Calculated properties

PBEsol predicts that Ca,O-codoped wurtzite Al0.67Sc0.33N with 8.33% of the cation sites occupied by Ca and 8.33% of the anion sites by O (fully relaxed, one Al28Sc16Ca4N44O4 SQS, lowest unconstrained polarization switching pathway found for 48 f.u.) (remark: not checked against measurements) has a ΔEsw (switching barrier) of 52.0 meV per formula unit.
r2SCAN+rVV10 predicts that orthorhombic Pca2_1 HfO2 doped with Si on 3.12% of the cation sites, with uncompensated vacancies on 1.56% of the O sites (zero external stress, single Hf31SiO63 SQS cell, concerted ferroelectric switching by O migration across the cation layers via Pbcm) (remark: not checked against measurements) has a ΔEsw (switching barrier) of 172.6 meV per formula unit, a ΔE between final and initial polarization states, E_final − E_initial, with dopants kept on their original sites of 7.6 meV per formula unit and a spontaneous polarization Ps (half the switched charge along c) of 73.1 μC/cm2.
r2SCAN gives In-substituted wurtzite AlN (4.17% cation-site substitution) (fully relaxed, one Al46In2N48 SQS, lowest unconstrained polarization switching pathway found for 48 f.u.) (remark: not checked against measurements) a ΔEsw (switching barrier) of 85.7 meV per formula unit.
PBEsol gives HfO2:(Sc,F) in the polar Pca2₁ phase, 6.25% cation-site Sc and 3.12% anion-site F (fully relaxed, one Hf30Sc2O62F2 SQS, lowest unconstrained polarization switching pathway found for 32 f.u.) (remark: not checked against measurements) a ΔEsw (switching barrier) of 50.7 meV per formula unit.
r2SCAN+rVV10 predicts that polar orthorhombic (Pca21) ZrO2 with Ce on 6.25% of the cation sites ((111) film with εxx = εyy = 0% in the film plane, one Zr30Ce2O64 SQS supercell, homogeneous reversal, former spacer layers carrying the polarization afterwards and former polar layers acting as spacers) (remark: not checked against measurements) has a ΔEsw (switching barrier) of 32.1 meV per formula unit, a ΔE between final and initial polarization states, E_final − E_initial, with dopants kept on their original sites of 0.0 meV per formula unit, a spontaneous polarization Ps (half the switched charge along c) of 50.7 μC/cm2 and an OOP spontaneous polarization of 29.6 μC/cm2.
PBEsol predicts that polar orthorhombic (Pca21) Hf0.5Zr0.5O2 with Si on 6.25% of the cation sites ((001) film at -2% biaxial strain, one quasi-random Hf15Zr15Si2O64 cell, uniform polarization reversal with oxygen crossing the cation planes, through Pbcm) (remark: not checked against measurements) has a ΔEsw (switching barrier) of 162.3 meV per formula unit, a ΔE between final and initial polarization states, E_final − E_initial, with dopants kept on their original sites of 0.2 meV per formula unit and a spontaneous polarization Ps (half the switched charge along c) of 78.3 μC/cm2.
HSE06 on r2SCAN+rVV10 geometries gives wurtzite GaN with Zn on 8.33% of the cation sites and Zr on 8.33% of the cation sites (stress-free, one quasi-random Ga40Zn4Zr4N48 cell, lowest unconstrained path found for polarization reversal in 48 formula units) (remark: not checked against measurements) a ΔEsw (switching barrier) of 97.5 meV per formula unit.
LDA predicts that In-substituted polar orthorhombic ZrO2 with In on 6.25% of cation sites and 1.56% of the O sites vacant to compensate it (fully relaxed, one Zr30In2O63 SQS, lowest unconstrained polarization switching pathway found for 32 f.u.) (remark: not checked against measurements) has a ΔEsw (switching barrier) of 24.5 meV per formula unit.